{"compound": "LaAg(2 2 1) surface", "space_group": "#221", "method": "LDA", "remark": "perhaps lowered by a distortion", "surface energy γ [J m⁻²]": 1.02}
{"compound": "AgCuIn2Te2Se2", "space_group": "C2", "system": "(12-1) surface", "method": "r2SCAN+rVV10", "surface energy γ [J m⁻²]": 0.48}
{"compound": "BaAl2Ti2O8", "space_group": "C2/c", "system": "(10-1) surface", "method": "r2SCAN", "surface energy γ [J m⁻²]": 0.98}
{"compound": "CaLa2Se4", "space_group": "I-42d", "system": "(112) surface", "method": "r2SCAN+rVV10", "surface energy γ [J m⁻²]": 0.77}
{"compound": "Ca₃Al₂N₄(0 1 2) surface", "space_group": "#19", "method": "r2SCAN", "surface energy γ [J m⁻²]": 1.61}
{"compound": "NaCl-type YBi(0 0 1) surface", "method": "r2SCAN+rVV10", "surface energy γ [J m⁻²]": 0.69}
{"compound": "YbAu₂In(2 1 1) surface", "space_group": "#225", "method": "r2SCAN+rVV10", "surface energy γ [J m⁻²]": 1.19}
{"compound": "LiTi₃Rh₄(011̄8) surface", "space_group": "#166", "method": "r2SCAN", "surface energy γ [J m⁻²]": 1.94}
{"compound": "CuCrO₄(1 1 2) surface", "space_group": "#63", "method": "PBEsol", "surface energy γ [J m⁻²]": 0.37}
{"compound": "Heusler Ni₂NbGa(1 1 1) surface", "space_group": "#225", "system": "spin polarization neglected", "method": "PBEsol", "surface energy γ [J m⁻²]": 2.10}
{"compound": "NbV₃C₂(0 1 0) surface", "space_group": "#74", "method": "r2SCAN+rVV10", "surface energy γ [J m⁻²]": 3.03}
{"compound": "ZnAl₁₀O₁₆(2 0 1̄) surface", "space_group": "#8", "method": "r2SCAN", "surface energy γ [J m⁻²]": 1.52}
{"compound": "NaPt4S8", "space_group": "R-3m", "system": "(0001) surface", "method": "r2SCAN+rVV10", "surface energy γ [J m⁻²]": 0.23}
{"compound": "Mg₂CdSe₃(1 3 3̄) surface", "space_group": "#9", "method": "r2SCAN+rVV10", "surface energy γ [J m⁻²]": 0.58}
{"compound": "Heusler ScNi₂Ga(2 1 0) surface", "system": "spin polarization neglected", "method": "r2SCAN", "surface energy γ [J m⁻²]": 1.83}
{"compound": "La₈Sc₇VO₂₄(1 1 1̄) surface", "space_group": "#2", "method": "r2SCAN", "surface energy γ [J m⁻²]": 1.32}